First-principles data

an O vacancy with added F near the interface of Al2O3 on Ge(001), 0.4 Å into the amorphous Al2O3 from interface 1, the upper (001) face of Ge against Al2O3
functional: HSE06 hybrid DFT
remark: one site in one model; this method missed its lab check
isotropic Ge-73 hyperfine coupling of the atom with the most spin (charge state -2): -177.1 MHz